Calculated properties

Q: What does vdW-DF give for Sc2In2AlN5 (R3m, No. 160) (at 2 GPa)?
A: The volume is 12 Å³ per atom.

Q: What does DFT (LDA) give for LuCuO2 (R-3m, No. 166)?
A: The volume is 14 Å³ per atom.